Y$_2$ScInN$_4$ (space group P2/m), ε$_{biax}$ = -1.6% in the (001) plane
functional: DFT (PBEsol)
lowest optical phonon frequency at Γ (imaginary shown as negative): 106.4 cm^-1

Ca$_2$CdZnO$_4$ (space group P4/mmm)
functional: SevenNet-0 (machine-learned potential)
lowest optical phonon frequency at Γ (imaginary shown as negative): -165.0 cm^-1

Na$_8$Ti$_3$SnO$_{12}$ (space group C2), P = 4 GPa
functional: DFT (PBEsol)
cell parameter a: 5.312 Å
unit-cell edge length b: 9.206 Å
lattice constant c: 10.77 Å
ρ: 4.084 g/cm^3
mean NN distance: 2.068 Å
distance from sodium to the closest atom in its first coordination shell: 2.199 Å

Ga$_5$NP$_4$ (space group R3m)
functional: DFT (PBE)
atomic volume: 19.0 Å³ per atom

Sc$_2$AlN$_3$ (space group C2/m)
functional: WC
atomic volume: 10.4 Å³ per atom

rutile WO2 (space group P42/mnm)
functional: DFT (PBEsol)
DOS near E$_F$ (about ±0.2 eV): 0.245 states/eV per atom

SnSiGe$_2$ (space group P6$_3$mc), ε$_{biax}$ = +1.6% in the (0001) plane
functional: DFT (r2SCAN)
atomic volume: 25.8 Å³ per atom

Tm$_4$CdHgS$_8$ (space group F-43m)
functional: TPSS
maximum site-projected spin moment: 1.690 μB

In4AlAs5 (space group Cm), -3% uniaxial strain along [010]
functional: DFT (PBEsol)
distance from indium to the furthest atom in its first coordination sphere: 2.643 Å
mean strain normal to the load axis: 0.851 %

ZrO$_2$ (space group Pca2$_1$), ε$_{biax}$ = -2% in the (001) plane
functional: HSE06@PBE
calculated VBM–CBM gap: 5.88 eV
measured: ZrO2 (phase not stated): band gap = 5.8 eV (gate oxide)

In$_5$AlP$_6$ (space group P3m1)
functional: PBEsol+D3(BJ)
v$_t$ (polycrystal): 2.704 km/s
Debye temperature Θ$_D$ from the average sound velocity: 310.6 K

Ba$_2$SrTi$_3$O$_9$ (space group Amm2), ε$_{biax}$ = -1.2% in the (001) plane
functional: DFT (PBEsol)
calculated VBM–CBM gap: 2.03 eV

Mg2SSe (space group P4/mmm), -0.75% uniaxial strain along [110]
functional: DFT (PBE)
calculated VBM–CBM gap: 2.14 eV

SnGeSi$_6$ (space group R3m)
functional: DFT (LDA)
lowest optical phonon frequency at Γ (imaginary shown as negative): 81.15 cm^-1

ZrSi$_2$O$_6$ (space group C222), ε$_{biax}$ = +4.5% in the (010) plane
functional: DFT (PBEsol)
calculated smallest valence-to-conduction band gap at the same k-point: 4.787 eV

In$_5$AlP$_4$As$_2$ (space group P3m1)
functional: AM05
calculated smallest valence-to-conduction band gap at the same k-point: 0.441 eV